Computed values

Calculations on the reaction Ru(Cp)* → Ru(cyclo[CCHCHCHCH])* + H* on Ru(0001) with harmonic transition-state theory on r²SCAN+rVV10//rev-vdW-DF2 (remark: the same calculation in rev-vdW-DF2 missed its lab check on barriers; an adsorbate's ring lies on the surface, and has nearly left its metal) yield a log10 of the reverse reaction rate per site in s⁻¹ at unit coverages and 300 °C of 2.1.